Calculations on Na4KCs3Se2Te2 (I4mm, tetragonal) with PET-OMat-S (machine-learned potential) yield a V/N of 37.0 Å^3/atom.